Simulation summary

[r2SCAN on HSE06 geometries] tetragonal SrTiO3 (I4/mcm), molybdenum incorporated on the titanium sublattice (MoTi), charge -1, spin 3/2, about C4h symmetry, nucleus: Ti with 6 O at 1.88 to 1.99 Å, 3.9 Å from the atom with the most spin, mean of 6 alike (remark: hardly checked against measurements for such a metal; some of the distortion may be the host's own; the orbital term is left out, and may be large; in a test radical the isotropic part was over 25% off the all-electron value): axial component of the ⁴⁷Ti hyperfine tensor, (A∥ − a_iso)/2 = -0.28 MHz
[PBEsol on HSE06 geometries] monoclinic ZrO2 (P21/c), fluorine–titanium complex (F_i–Ti_Zr), charge -2, spin 1/2, about C1 symmetry, nucleus: Ti with 7 O at 1.97 to 2.44 Å, part of the defect and with the most spin (remark: transition-metal guests' couplings missed their lab check; the orbital term is left out, and may be large): axial component of the ⁴⁷Ti hyperfine tensor, (A∥ − a_iso)/2 = 12.5 MHz
[hybrid DFT (HSE06)] zircon-type HfSiO4, titanium–phosphorus complex (TiHf–PSi), charge 0, spin 1/2, about C2v symmetry, nucleus: Ti with 8 O at 2.08 to 2.63 Å, part of the defect and with the most spin (remark: transition-metal guests' couplings missed their lab check; the orbital term is left out, and may be large): axial component of the ⁴⁷Ti hyperfine tensor, (A∥ − a_iso)/2 = 19.0 MHz
[PBEsol on HSE06 geometries] wurtzite AlN (P63mc), O on N's site next to Ti on Al's site, charge -1, spin 3/2, about C1 symmetry, nucleus: Ti with 3 N at 2.06 to 2.21 Å and 1 O at 2.16 Å, part of the defect and with the most spin (remark: transition-metal guests' couplings missed their lab check; the orbital term is left out, and may be large): axial component of the ⁴⁷Ti hyperfine tensor, (A∥ − a_iso)/2 = -1.96 MHz